DFT results

| Formula | System | Functional | Remark | Result |
|---|---|---|---|---|
| amorphous SiO2 surface with an OH density of 4.1 nm⁻² | etch step (*O)3Si(OH) + HCl(g) → (*O)3SiCl + H2O(g) (HCl replacing OH), site with one Si atom initially bonded to four O atoms (1.59, 1.61, 1.64, 1.65 Å), 1.45 nm² surface cell | ωB97M-V//r2SCAN+rVV10 with a CCSD(T) cluster correction | r2SCAN+rVV10 missed its lab check on barriers; a lower path may exist; one patch of a glass that a learned potential made; one site of one small amorphous model; the surface is metastable, as it has a lower form | E(TS) − E(adsorbed state) 1.38 eV; ETS − E_separated reactants 0.99 eV; reverse activation barrier relative to the adsorbed products 0.70 eV |
| β-Si3N4(0001) surface with 6.0 NH2/nm² and 6.0 NH/nm² | reaction N-H* + RuCp2 → N-Ru(C5H5)* + CpH (first ligand exchange), 1.50 nm² surface cell | ωB97M-V//r2SCAN+rVV10 | r2SCAN+rVV10 missed its lab check on barriers | barrier height referenced to the adsorbed state 3.06 eV; ETS − E(separated reactants) 2.43 eV; Ea,rev (from adsorbed products) 0.76 eV; effective energy barrier including the desorption step (largest climb from any state to any later state) 3.45 eV |
| otherwise H-covered Si(001)-2×1 | reaction SiH2CH3* → SiH* + CH4(g) (elimination from an adsorbed fragment; the group's CH3 leaves with one of its own H atoms) at the two atoms of one dimer (Ge-SiH2CH3 and Ge-H), 2.36 nm² cell | ωB97M-V//r2SCAN+rVV10 | not checked against measurements | activation energy barrier (Ea) 2.96 eV; Ea,rev (from adsorbed products) 1.26 eV |
| otherwise adsorbate-free Ge(001)-(2×1) | reaction SiH2* → SiH* + H* (decomposition of an adsorbed fragment; the group's H moves to a surface Ge atom that is bonded to its site) bridging neighbouring atoms of two dimers in one row (Ge and Sn), 2.56 nm² surface cell | RPBE//r2SCAN+rVV10 | r2SCAN+rVV10 missed its lab check on barriers; the surface rearranged as it relaxed | barrier height with respect to the start of the path 0.85 eV |
| otherwise H-covered Si(001)-(2×1) with SB steps (rebonded) | reaction B(CH3)3(g) → B(CH3)2* + CH3* (dissociative adsorption) at two neighbouring rebonded atoms at a step's foot (bare Si and bare Si), 4.73 nm² surface cell | RPBE//r2SCAN+rVV10 | r2SCAN+rVV10 missed its lab check on barriers | barrier height referenced to the adsorbed state 0.24 eV; ETS − E(separated reactants) 0.27 eV; Ea,rev 1.88 eV |
| (100) surface of copper carrying 1.0 Cl per nm² on the terrace | etch step *CuCl + *Cl → CuCl2(g) (the Cu is an adatom, and takes Cl from the terrace), 1.01 nm² surface cell | RPBE//r2SCAN+rVV10 | not checked against measurements; a higher saddle may lie on the way | forward activation energy 0.15 eV; reverse activation barrier relative to the adsorbed products 0.29 eV |
| clean (100)-oriented TiN surface | reaction HBpin → C6H12BO2* + H* (by C-H scission, with the H going to the surface's N; HBpin = pinacolborane), 1.16 nm² supercell | r2SCAN+rVV10 | this method missed its lab check on barriers | surface reaction barrier starting from the adsorbed state 1.41 eV; energy of the transition state with respect to the separated reactants -0.37 eV |
| m-HfO2(-111) surface with mixed hydroxylation, 2.3 bridging and 2.3 terminal OH per nm² | reaction (O)2Hf(C5H5)(NMe2)* + H2O → (O)2Hf(C5H5)(OH)* + HNMe2 (co-reactant's ligand exchange; following O-H* + HfCp(NMe2)3 → O-Hf(C5H5)(NMe2)2* + HNMe2 and then O-H* + O-Hf(C5H5)(NMe2)2* → (O)2Hf(C5H5)(NMe2)* + HNMe2; the grafted Hf is bonded to three O of the surface), 1.31 nm² surface cell | HSE06-D3(BJ)//r2SCAN+rVV10 | r2SCAN+rVV10 missed its lab check on barriers; the barrier may be largely the molecule's release from another site | barrier height referenced to the adsorbed state 0.93 eV; ETS − E(separated reactants) -0.28 eV; Ea,rev (from adsorbed products) 1.52 eV; effective energy barrier including the desorption step (largest climb from any state to any later state) 1.27 eV |
| Ge(100)-2×1 with the dangling bond of every dimer atom saturated by one H | etch step (*Ge)2(*GeH)GeH + HF(g) + HF(g) → (*Ge)2(*GeH)GeF + HF(g) + H2(g) (HF replacing H, with a second HF as the proton's relay), 1.28 nm² surface cell | rev-vdW-DF2//r2SCAN+rVV10 | r2SCAN+rVV10 missed its lab check on barriers | E_act (adsorbed reactants → TS) 0.94 eV; energy of the transition state with respect to the infinitely separated reactants 0.39 eV; Ea,rev (from adsorbed products) 1.36 eV |
| amorphous Al2O3 surface with an OH density of 7.2 nm⁻² | etch step *Al + *OH + HCl(g) + H2O(g) → *Al-Cl + H2O(g) + H2O(g) (HCl turning OH into H2O, with H2O as the proton's relay), 1.11 nm² surface cell | RPBE//r2SCAN+rVV10 | not checked against measurements; a barrierless path may exist; a higher saddle may lie on the way; one patch of a glass that a learned potential made; other bonds change too; the saddle covers only a later part of the step; the saddle may be that of another motion; the surface is metastable, as it has a lower form | ΔE‡ from an intermediate 0.07 eV; ETS − E_separated reactants -0.59 eV; overall activation barrier including product desorption (maximum energy increase from any state to a subsequent one) 0.30 eV |
| SiC (4H polytype, (0001) surface, one H bound to each top Si) | reaction Si-H* + MoO2Cl2 → Si-Cl* + MoHO2Cl, 0.98 nm² supercell | HSE06-D3(BJ)//r2SCAN+rVV10 | r2SCAN+rVV10 missed its lab check on barriers; on the hexagonally stacked one of this polytype's two terraces | surface reaction barrier starting from the adsorbed state 1.48 eV; energy of the transition state with respect to the separated reactants 0.99 eV |
| Ru(0001), with a full layer of H in fcc hollows | reaction Ru(EtCp)2 → C14H17Ru* + H* (by C-H scission; Ru(EtCp)2 = bis(ethylcyclopentadienyl)ruthenium), 1.01 nm² cell | optB88-vdW//r2SCAN+rVV10 | r2SCAN+rVV10 missed its lab check on barriers | surface reaction barrier starting from the adsorbed state 1.84 eV; energy of the transition state with respect to the separated reactants 0.74 eV |
| ZrO2 in the amorphous state | reaction Zr-O + H2 → Zr-H + H-O of one molecule with one Zr-O bond, at a typical 2.02 Å bond making Zr–O–Zr angles of 107° and 145°, target Zr bonded to 7 O, leaving O to 3 Zr | rev-vdW-DF2 on r2SCAN+rVV10 geometries | barely checked against measurements; a learned potential made the glass; other bonds change too; probably about 0.2 eV too low, to judge by coupled cluster on molecules; the search is unsure in glasses with a metal; includes the molecule's move from another atom, where it may react more easily; the attacked bond doesn't fully break | activation energy relative to the molecule's lowest-energy state next to the bond 1.43 eV |
| pristine Mo(110) | reaction BuSH → C4H9S* + H* (BuSH = butanethiol), 1.12 nm² supercell | RPBE//r2SCAN+rVV10 | r2SCAN+rVV10 missed its lab check on barriers | surface reaction barrier starting from the adsorbed state 0.15 eV; energy of the transition state with respect to the separated reactants -0.59 eV |
| amorphous WO3 with 4.1 OH per nm² (a model of tungsten's native oxide) | reaction OH* + EtOH → OEt* + H2O (EtOH = ethanol), 1.46 nm² cell | HSE06-D3(BJ)//r2SCAN+rVV10 | r2SCAN+rVV10 missed its lab check on barriers; one patch of a glass that a learned potential made | surface reaction barrier starting from the adsorbed state 1.40 eV; energy of the transition state with respect to the separated reactants 0.53 eV |